Computed values

GeInTe3 in P-31m, point defect Br_Te; DD-RSH-CAM (remark: further charges may be stable); transition level ε(−/+) measured from the VBM: 1.03 eV; transition level ε(−/+) measured down from the CBM: 0.09 eV